Relaxed structures from a DFT study of the ligand transfer F* + In(CH3)3 → CH3* + InF(CH3)2, which hands CH3 to a top Ga atom (originally bonded to 5 F) on GaF3(01-12) at its fivefold site

They can include metastable forms and reference structures, such as a clean host or a free molecule. Learned potentials proposed many of the starting structures, and made any amorphous part.

A slab (C3F144Ga48H9In), relaxed in r2SCAN+rVV10 with the first 56 atoms held:
205
Lattice="14.2072 0 0 0.9766 14.1736 0 0 0 27.5" pbc="T T F"
F 6.819 0.623 6
F 13.922 0.623 6
F 3.511 4.167 6.001
F 10.614 4.166 6
F 7.306 7.71 6
F 14.411 7.71 6
F 3.999 11.253 6
F 11.103 11.253 6
F 2.131 0.551 7.268
F 9.235 0.551 7.268
F 4.355 1.89 7.332
F 11.459 1.89 7.331
F 5.927 4.095 7.269
F 13.031 4.095 7.268
F 1.047 5.433 7.332
F 8.151 5.433 7.331
F 2.62 7.638 7.269
F 9.723 7.638 7.268
F 4.843 8.977 7.332
F 11.947 8.977 7.331
F 6.415 11.182 7.269
F 13.519 11.181 7.269
F 1.536 12.52 7.332
F 8.639 12.52 7.331
Ga 0.254 0.226 7.605
Ga 7.357 0.226 7.605
Ga 4.05 3.77 7.606
Ga 11.153 3.77 7.605
Ga 0.742 7.313 7.606
Ga 7.846 7.313 7.605
Ga 4.538 10.857 7.605
Ga 11.642 10.857 7.605
Ga 3.792 0.278 8.02
Ga 10.896 0.278 8.02
Ga 0.484 3.821 8.02
Ga 7.588 3.821 8.02
Ga 4.28 7.365 8.02
Ga 11.384 7.365 8.02
Ga 0.973 10.908 8.02
Ga 8.076 10.908 8.02
F 7.137 2.047 8.249
F 14.241 2.047 8.249
F 2.252 3.317 8.225
F 9.355 3.317 8.225
F 3.829 5.591 8.25
F 10.933 5.591 8.249
F 6.048 6.86 8.226
F 13.151 6.86 8.225
F 7.626 9.134 8.249
F 14.729 9.134 8.25
F 2.74 10.403 8.225
F 9.844 10.403 8.225
F 4.318 12.678 8.249
F 11.421 12.678 8.249
F 6.536 13.947 8.225
F 13.639 13.947 8.225
F 8.385 6.98 9.449
F 4.585 3.431 9.455
F 11.67 3.442 9.461
F 1.216 7.046 9.543
F 5.067 10.535 9.464
F 12.159 10.541 9.469
F 1.752 14.071 9.46
F 8.852 14.078 9.467
F 3.419 0.875 9.712
F 10.51 0.877 9.708
F 7.201 4.436 9.701
F 14.314 4.408 9.71
F 3.912 7.984 9.701
F 11.041 7.976 9.713
F 7.697 11.522 9.705
F 14.808 11.485 9.718
F 2.466 4.41 10.845
F 9.56 4.429 10.846
F 4.844 5.775 10.841
F 6.271 7.974 10.811
F 5.765 0.885 10.868
F 12.861 0.891 10.853
F 1.013 2.228 10.852
F 8.106 2.248 10.866
F 11.907 5.786 10.868
F 8.609 9.341 10.855
F 2.955 11.511 10.853
F 10.046 11.53 10.852
F 5.297 12.871 10.886
F 12.389 12.88 10.878
F 13.388 7.995 10.989
F 1.509 9.315 10.981
Ga 0.461 0.464 11.209
Ga 7.568 0.471 11.217
Ga 4.266 4.011 11.193
Ga 11.372 4.013 11.21
Ga 8.067 7.561 11.184
Ga 4.749 11.091 11.214
Ga 11.852 11.1 11.222
Ga 0.978 7.542 11.405
Ga 4.531 7.552 11.447
Ga 4.019 0.47 11.483
Ga 11.124 0.479 11.477
Ga 0.719 3.998 11.478
Ga 7.818 4.026 11.452
Ga 11.628 7.566 11.484
Ga 1.203 11.098 11.49
Ga 8.309 11.112 11.468
F 2.213 0.056 11.834
F 9.31 0.066 11.836
F 3.745 2.302 11.838
F 10.819 2.305 11.831
F 6.016 3.607 11.831
F 13.106 3.575 11.82
F 7.536 5.851 11.837
F 2.772 7.071 11.82
F 9.801 7.142 11.8
F 11.301 9.399 11.839
F 6.506 10.686 11.823
F 13.591 10.701 11.846
F 0.9 12.938 11.814
F 8.016 12.939 11.849
F 0.409 5.796 11.857
F 4.258 9.378 11.852
F 7.678 8.209 12.948
F 0.085 1.098 12.977
F 7.196 1.121 12.994
F 10.967 4.632 12.981
F 3.911 4.657 12.96
F 4.394 11.719 12.997
F 11.45 11.751 12.983
F 4.56 0.12 13.243
F 11.641 0.146 13.243
F 1.259 3.582 13.211
F 8.348 3.666 13.217
F 5.157 7.223 13.183
F 12.114 7.194 13.226
F 0.781 8.035 13.212
F 8.837 10.773 13.232
F 1.781 10.854 13.226
F 10.081 8.151 14.332
F 4.878 2.43 14.418
F 13.36 4.556 14.427
F 1.574 5.866 14.385
F 3.113 8.221 14.429
F 6.747 11.682 14.43
F 13.824 11.769 14.422
F 2.486 1.04 14.473
F 9.559 1.057 14.462
F 11.925 2.45 14.487
F 6.276 4.552 14.526
F 8.689 5.973 14.453
F 12.403 9.565 14.513
F 2.048 13.103 14.462
F 9.119 13.089 14.519
Ga 4.441 4.207 14.637
Ga 8.32 7.795 14.599
Ga 0.664 0.709 14.666
Ga 7.77 0.722 14.679
Ga 11.57 4.253 14.666
F 5.41 9.548 14.658
Ga 4.946 11.358 14.694
Ga 12.047 11.359 14.667
Ga 8.097 4.223 15.039
Ga 4.777 7.766 14.999
Ga 4.275 0.694 15.088
Ga 11.373 0.685 15.102
Ga 0.973 4.236 15.054
Ga 1.284 7.687 15.144
Ga 11.857 7.772 15.08
Ga 1.418 11.341 15.079
Ga 8.544 11.312 15.082
F 4.325 5.911 15.35
F 6.684 7.243 15.293
F 13.595 7.277 15.328
F 0.863 9.605 15.299
F 6.141 0.277 15.392
F 13.22 0.263 15.372
F 0.514 2.369 15.421
F 2.847 3.749 15.395
F 9.903 3.784 15.384
F 11.335 5.897 15.429
F 8.106 9.435 15.403
F 3.321 10.904 15.405
F 10.391 10.914 15.379
F 11.857 13.027 15.449
F 7.616 2.414 15.468
F 4.815 13.03 15.471
F 4.004 1.318 16.696
F 10.991 1.252 16.707
F 0.586 4.678 16.7
F 7.747 4.898 16.678
F 11.276 8.275 16.656
F 8.121 11.78 16.709
F 1.137 11.987 16.679
F 4.862 7.951 16.803
C 1.806 7.454 17.002
H 2.42 6.567 17.135
H 2.344 8.336 17.345
H 5.196 4.009 17.423
H 0.894 7.328 17.584
H 8.775 7.546 17.65
In 6.34 6.405 17.813
H 7.535 8.81 17.894
H 3.931 5.157 17.963
C 4.956 4.826 18.109
C 7.868 7.818 18.194
H 5.067 4.432 19.119
H 8.116 7.829 19.255

A slab (C3F144Ga48H9In), relaxed in r2SCAN+rVV10 with the first 56 atoms held:
205
Lattice="14.2072 0 0 0.9766 14.1736 0 0 0 27.5" pbc="T T F"
F 6.819 0.623 6
F 13.922 0.623 6
F 3.511 4.167 6.001
F 10.614 4.166 6
F 7.306 7.71 6
F 14.411 7.71 6
F 3.999 11.253 6
F 11.103 11.253 6
F 2.131 0.551 7.268
F 9.235 0.551 7.268
F 4.355 1.89 7.332
F 11.459 1.89 7.331
F 5.927 4.095 7.269
F 13.031 4.095 7.268
F 1.047 5.433 7.332
F 8.151 5.433 7.331
F 2.62 7.638 7.269
F 9.723 7.638 7.268
F 4.843 8.977 7.332
F 11.947 8.977 7.331
F 6.415 11.182 7.269
F 13.519 11.181 7.269
F 1.536 12.52 7.332
F 8.639 12.52 7.331
Ga 0.254 0.226 7.605
Ga 7.357 0.226 7.605
Ga 4.05 3.77 7.606
Ga 11.153 3.77 7.605
Ga 0.742 7.313 7.606
Ga 7.846 7.313 7.605
Ga 4.538 10.857 7.605
Ga 11.642 10.857 7.605
Ga 3.792 0.278 8.02
Ga 10.896 0.278 8.02
Ga 0.484 3.821 8.02
Ga 7.588 3.821 8.02
Ga 4.28 7.365 8.02
Ga 11.384 7.365 8.02
Ga 0.973 10.908 8.02
Ga 8.076 10.908 8.02
F 7.137 2.047 8.249
F 14.241 2.047 8.249
F 2.252 3.317 8.225
F 9.355 3.317 8.225
F 3.829 5.591 8.25
F 10.933 5.591 8.249
F 6.048 6.86 8.226
F 13.151 6.86 8.225
F 7.626 9.134 8.249
F 14.729 9.134 8.25
F 2.74 10.403 8.225
F 9.844 10.403 8.225
F 4.318 12.678 8.249
F 11.421 12.678 8.249
F 6.536 13.947 8.225
F 13.639 13.947 8.225
F 11.673 3.441 9.458
F 4.548 3.472 9.5
F 1.212 7.045 9.542
F 8.387 6.995 9.466
F 5.066 10.529 9.457
F 12.156 10.53 9.471
F 1.747 14.067 9.455
F 8.861 14.077 9.463
F 3.412 0.876 9.705
F 10.513 0.883 9.706
F 7.244 4.433 9.711
F 14.327 4.419 9.708
F 3.923 7.955 9.714
F 10.982 8.032 9.673
F 7.702 11.516 9.707
F 14.787 11.48 9.714
F 5.773 0.878 10.848
F 12.86 0.895 10.85
F 11.898 5.797 10.81
F 2.937 11.509 10.827
F 5.293 12.862 10.849
F 1.009 2.234 10.851
F 8.15 2.246 10.865
F 9.585 4.456 10.877
F 4.84 5.768 10.903
F 6.28 7.983 10.857
F 13.378 8.005 10.932
F 8.613 9.339 10.873
F 10.048 11.512 10.856
F 12.386 12.878 10.877
F 2.474 4.424 10.951
F 1.484 9.309 10.999
Ga 0.464 0.466 11.202
Ga 7.574 0.479 11.21
Ga 11.377 4.013 11.207
Ga 8.066 7.56 11.215
Ga 4.738 11.09 11.206
Ga 11.849 11.104 11.218
Ga 4.288 4.002 11.302
Ga 0.967 7.539 11.402
Ga 11.617 7.579 11.368
Ga 4.024 0.457 11.465
Ga 11.122 0.484 11.471
Ga 0.719 4.004 11.471
Ga 7.84 4.018 11.482
Ga 4.525 7.546 11.479
Ga 1.197 11.107 11.48
Ga 8.298 11.113 11.476
F 2.207 0.039 11.813
F 9.318 0.058 11.831
F 3.73 2.268 11.839
F 10.821 2.313 11.835
F 6.063 3.549 11.813
F 13.1 3.589 11.81
F 14.575 5.806 11.846
F 7.555 5.854 11.846
F 2.742 7.078 11.837
F 9.834 7.166 11.826
F 4.224 9.383 11.819
F 6.498 10.688 11.822
F 13.581 10.701 11.847
F 8.023 12.941 11.84
F 15.092 12.941 11.807
F 11.325 9.384 11.86
F 0.078 1.094 12.969
F 7.216 1.126 12.98
F 11.091 4.678 13.004
F 7.801 8.227 13.004
F 4.365 11.735 12.966
F 11.43 11.729 12.991
F 4.035 4.556 13.087
F 12.146 7.158 13.12
F 4.577 0.059 13.201
F 11.637 0.115 13.23
F 1.085 3.59 13.24
F 8.433 3.693 13.23
F 5.167 7.259 13.193
F 0.654 7.997 13.233
F 1.755 10.845 13.214
F 8.848 10.786 13.241
F 3.033 8.21 14.311
F 2.482 1.012 14.417
F 4.931 2.352 14.351
F 11.966 2.438 14.364
F 6.356 4.619 14.402
F 8.713 6.04 14.42
F 6.741 11.704 14.416
F 13.778 11.725 14.415
F 2.035 13.08 14.438
F 9.58 1.057 14.486
F 1.375 5.867 14.453
F 5.381 9.566 14.456
F 9.141 13.104 14.483
Ga 0.682 0.692 14.644
F 12.287 9.533 14.644
Ga 7.771 0.739 14.675
Ga 11.558 4.205 14.705
Ga 8.215 7.784 14.719
Ga 4.926 11.335 14.66
Ga 12.007 11.405 14.685
Ga 11.881 7.686 14.842
Ga 4.596 4.161 14.88
F 13.343 4.538 14.942
F 10.099 8.152 14.916
Ga 4.306 0.688 15.026
Ga 4.722 7.787 15.023
Ga 11.398 0.708 15.074
Ga 1.031 4.173 15.101
Ga 8.078 4.263 15.076
Ga 1.337 7.742 15.12
Ga 1.419 11.34 15.067
Ga 8.506 11.36 15.074
F 2.807 3.611 15.174
F 13.234 0.237 15.335
F 4.21 5.978 15.29
F 0.808 9.616 15.258
F 6.158 0.24 15.386
F 7.623 2.416 15.442
F 9.938 3.772 15.395
F 11.31 5.957 15.393
F 6.601 7.303 15.38
F 8.072 9.483 15.414
F 3.288 10.89 15.376
F 10.377 10.953 15.42
F 4.798 13.01 15.413
F 0.502 2.332 15.469
F 11.862 13.065 15.483
F 13.439 7.432 15.622
F 4.849 3.802 16.646
F 3.934 1.183 16.662
F 11.133 1.373 16.667
F 7.875 4.919 16.678
F 4.535 8.369 16.665
F 8.157 11.861 16.706
F 1.078 11.976 16.661
F 1.159 4.521 16.875
C 1.711 7.488 17.005
H 2.554 6.82 17.135
H 1.966 8.457 17.43
H 0.835 7.075 17.499
H 1.596 1.665 17.641
In 3.087 3.834 18.134
H 4.402 6.2 18.084
C 2.032 2.044 18.56
C 4.004 5.595 18.895
H 2.702 1.295 18.973
H 1.237 2.281 19.268
H 4.831 5.265 19.523
H 3.306 6.183 19.488

A slab (CF143Ga48H3), relaxed in r2SCAN+rVV10 with the first 56 atoms held:
195
Lattice="14.2072 0 0 0.9766 14.1736 0 0 0 27.5" pbc="T T F"
F 6.819 0.623 6
F 13.922 0.623 6
F 3.511 4.167 6.001
F 10.614 4.166 6
F 7.306 7.71 6
F 14.411 7.71 6
F 3.999 11.253 6
F 11.103 11.253 6
F 2.131 0.551 7.268
F 9.235 0.551 7.268
F 4.355 1.89 7.332
F 11.459 1.89 7.331
F 5.927 4.095 7.269
F 13.031 4.095 7.268
F 1.047 5.433 7.332
F 8.151 5.433 7.331
F 2.62 7.638 7.269
F 9.723 7.638 7.268
F 4.843 8.977 7.332
F 11.947 8.977 7.331
F 6.415 11.182 7.269
F 13.519 11.181 7.269
F 1.536 12.52 7.332
F 8.639 12.52 7.331
Ga 0.254 0.226 7.605
Ga 7.357 0.226 7.605
Ga 4.05 3.77 7.606
Ga 11.153 3.77 7.605
Ga 0.742 7.313 7.606
Ga 7.846 7.313 7.605
Ga 4.538 10.857 7.605
Ga 11.642 10.857 7.605
Ga 3.792 0.278 8.02
Ga 10.896 0.278 8.02
Ga 0.484 3.821 8.02
Ga 7.588 3.821 8.02
Ga 4.28 7.365 8.02
Ga 11.384 7.365 8.02
Ga 0.973 10.908 8.02
Ga 8.076 10.908 8.02
F 7.137 2.047 8.249
F 14.241 2.047 8.249
F 2.252 3.317 8.225
F 9.355 3.317 8.225
F 3.829 5.591 8.25
F 10.933 5.591 8.249
F 6.048 6.86 8.226
F 13.151 6.86 8.225
F 7.626 9.134 8.249
F 14.729 9.134 8.25
F 2.74 10.403 8.225
F 9.844 10.403 8.225
F 4.318 12.678 8.249
F 11.421 12.678 8.249
F 6.536 13.947 8.225
F 13.639 13.947 8.225
F 4.575 3.427 9.458
F 11.668 3.448 9.464
F 1.221 7.046 9.542
F 8.387 6.988 9.454
F 5.063 10.532 9.471
F 12.159 10.543 9.468
F 1.751 14.073 9.461
F 8.848 14.08 9.469
F 3.419 0.868 9.715
F 10.511 0.878 9.708
F 7.211 4.426 9.708
F 14.322 4.41 9.712
F 3.877 8.03 9.67
F 11.044 7.973 9.715
F 7.697 11.511 9.709
F 14.817 11.484 9.72
F 4.832 5.766 10.781
F 6.281 7.981 10.772
F 5.759 0.881 10.866
F 12.861 0.893 10.853
F 1.017 2.23 10.856
F 8.105 2.25 10.881
F 2.468 4.415 10.858
F 9.558 4.433 10.858
F 11.91 5.79 10.871
F 8.611 9.336 10.879
F 2.963 11.493 10.871
F 10.044 11.528 10.852
F 5.291 12.861 10.911
F 12.39 12.881 10.878
F 13.392 7.996 10.994
F 1.517 9.314 10.983
Ga 0.459 0.467 11.212
Ga 7.565 0.472 11.22
Ga 4.265 4.007 11.202
Ga 11.371 4.017 11.216
Ga 8.072 7.561 11.201
Ga 4.756 11.08 11.228
Ga 11.851 11.102 11.223
Ga 0.982 7.542 11.399
Ga 4.532 7.543 11.352
Ga 4.015 0.47 11.488
Ga 11.122 0.481 11.479
Ga 0.718 3.997 11.482
Ga 7.821 4.027 11.476
Ga 11.629 7.568 11.49
Ga 1.201 11.099 11.496
Ga 8.312 11.113 11.476
F 2.21 0.051 11.832
F 9.308 0.062 11.83
F 3.739 2.304 11.846
F 10.819 2.307 11.83
F 6.01 3.613 11.831
F 13.109 3.576 11.819
F 7.526 5.859 11.829
F 2.789 7.073 11.803
F 9.802 7.144 11.814
F 11.299 9.4 11.835
F 6.509 10.673 11.825
F 13.591 10.697 11.842
F 0.9 12.939 11.814
F 8.01 12.936 11.846
F 0.416 5.8 11.859
F 4.293 9.343 11.868
F 0.085 1.104 12.979
F 7.188 1.113 12.989
F 10.977 4.642 12.981
F 3.923 4.685 12.976
F 5.25 7.122 13.045
F 7.662 8.198 12.989
F 4.395 11.651 13.029
F 11.441 11.751 12.981
F 4.55 0.119 13.245
F 11.644 0.147 13.24
F 1.269 3.592 13.218
F 8.325 3.703 13.248
F 12.12 7.209 13.233
F 0.812 8.043 13.208
F 8.821 10.763 13.245
F 1.776 10.863 13.232
F 2.478 1.052 14.445
F 4.859 2.45 14.43
F 13.358 4.561 14.421
F 1.584 5.881 14.364
F 10.067 8.141 14.372
F 3.194 8.215 14.36
F 6.71 11.595 14.441
F 13.812 11.775 14.394
F 9.552 1.036 14.454
F 11.93 2.453 14.478
F 6.246 4.601 14.492
F 8.606 6.01 14.496
F 12.402 9.572 14.486
F 2.039 13.114 14.482
F 9.095 13.077 14.487
Ga 0.663 0.727 14.674
Ga 7.758 0.709 14.679
Ga 4.457 4.239 14.664
Ga 11.564 4.257 14.674
Ga 8.299 7.806 14.662
Ga 4.913 11.357 14.75
Ga 12.037 11.361 14.669
Ga 4.854 7.687 14.752
F 5.341 9.508 14.926
Ga 4.265 0.71 15.089
Ga 11.366 0.694 15.101
Ga 8.069 4.219 15.113
Ga 0.969 4.257 15.051
Ga 1.28 7.687 15.134
Ga 11.866 7.779 15.089
Ga 8.538 11.315 15.095
Ga 1.382 11.357 15.082
F 13.62 7.282 15.333
F 0.866 9.602 15.284
F 6.116 0.259 15.376
F 13.22 0.283 15.372
F 0.534 2.393 15.43
F 7.589 2.384 15.444
F 2.87 3.829 15.43
F 9.906 3.786 15.364
F 11.346 5.913 15.425
F 4.35 6.011 15.41
F 6.579 7.37 15.382
F 3.278 10.92 15.434
F 10.382 10.916 15.382
F 11.858 13.028 15.446
F 8.112 9.44 15.46
F 4.802 13.036 15.479
F 3.935 1.304 16.691
F 10.987 1.261 16.702
F 0.59 4.75 16.681
F 7.696 4.815 16.706
F 11.358 8.334 16.663
F 8.099 11.845 16.693
F 1.067 11.978 16.682
C 1.987 7.51 16.934
H 2.516 6.572 17.08
H 2.633 8.36 17.164
H 1.142 7.53 17.621
